- pristine Mo(110), C atom (in C5H5Ru; bonded to H, 2 C and Ru; one of 5 alike) of the adsorbed product of the step RuCp2 → Ru(C5H5)* + C5H5*, surface coverage 0.89 nm⁻²: PBEsol ΔSCF on r²SCAN+rVV10 geometries (remark: its lab check passed, but had no case like this; the product may have lower forms) C 1s core-level binding energy (CLBE, Fermi-level reference, aligned to one measured peak) 284.52 eV
- clean amorphous InGaZnO₄ surface, C atom (bonded to 3 H and N; one of 6 alike) of intact adsorbed ZrCp(NMe2)3, surface coverage 0.86 nm⁻²: HSE06 ΔSCF on r²SCAN+rVV10 geometries (remark: its lab check passed, but had no case like this; one small patch, and a learned potential made the glass; at best metastable, as a reacted form is lower) C 1s core-level binding energy (CLBE, from the surface's pre-adsorption vacuum level, aligned to one measured peak) 291.09 eV
- α-cristobalite SiO2(101) with 4.9 Si-CH3 per nm², surface C atom (bonded to 3 H, and to C of the adsorbate; 1.8 Å above the adsorbate-free surface's top heavy atom) beside reacted acetylacetone (enol) (turned into C6H11O2 (with CH3 from the slab, on Si)), coverage 0.61 per nm²: PBEsol ΔSCF on r²SCAN+rVV10 geometries (remark: its lab check passed, but had no case like this; other products may be lower) C 1s core-level binding energy (CLBE, from the surface's pre-adsorption vacuum level, aligned to one measured peak) 289.52 eV
- hydroxylated (1̄11) surface of monoclinic HfO₂ with 2.3 terminal and 2.3 bridging OH groups per nm², C atom (bonded to 3 H and C) of intact adsorbed acetic acid, surface coverage 0.76 nm⁻²: HSE06 ΔSCF on r²SCAN+rVV10 geometries (remark: its lab check passed, but had no case like this; at best metastable, as a reacted form is lower) C 1s core-level binding energy (CLBE, from the surface's pre-adsorption vacuum level, aligned to one measured peak) 290.83 eV
- gaseous (tert-butylimido)tris(diethylamido)niobium (Nb(NtBu)(NEt2)3), C atom (bonded to N and 3 C), isolated, in vacuum: PBEsol ΔSCF on r²SCAN+rVV10 geometries (remark: its lab check passed, but lacked some of these elements) C 1s binding energy (referenced to the vacuum level, calibrated to one measured line) 290.94 eV, ΔBE(C 1s) vs. gas-phase CH₄ (reference C bonded to 4 H) 0.10 eV
- bare Rh(111), C atom (in C10H10Co2O4; bonded to C and 2 Co, and to 3 Rh of the surface) of reacted dicobalt hexacarbonyl tert-butylacetylene (split into C10H10Co2O4 (on Rh) and 2 × CO (on Rh)), coverage 1.01 per nm²: PBEsol ΔSCF on r²SCAN+rVV10 geometries (remark: its lab check passed, but had no case like this; other products may be lower) C 1s core-level binding energy (CLBE, Fermi-level reference, aligned to one measured peak) 284.28 eV
- Ru(0001) with one hcp-bound O atom per four top-layer Ru atoms (2×2 periodicity), C atom (bonded to H, C and S, and to Ru of the surface) of intact adsorbed thiophene, surface coverage 0.99 nm⁻²: RPBE ΔSCF on r²SCAN+rVV10 geometries (remark: its lab check passed, but had no case like this; partly dissociated, with a bond stretched by over 18%; a bond of the surface opens) C 1s core-level binding energy (CLBE, Fermi-level reference, aligned to one measured peak) 284.09 eV
- bare RuAl (110) substrate, C atom (in C2H6Al; bonded to 3 H and Al, and to Ru of the surface) of reacted AlHMe2 (split into C2H6Al (on Ru) and H (on Ru)), surface coverage 1.00 nm⁻²: PBEsol ΔSCF on r²SCAN+rVV10 geometries (remark: its lab check passed, but had no case like this; other products may be lower) C 1s core-level binding energy (CLBE, Fermi-level reference, aligned to one measured peak) 283.64 eV